First-principles data

At the DFT-r2SCAN level, B substituting for Si at the Σ9 (221)[1-10] symmetric tilt grain boundary in diamond-cubic Si (replacing Si 3.9 Å from the boundary plane, charge state of -1, 1.33 nm² of boundary per solute) (remark: not checked against measurements; no finite-size charge correction) shows a segregation energy relative to a substitutional site in bulk Si (negative = favorable segregation) of 0.02 eV.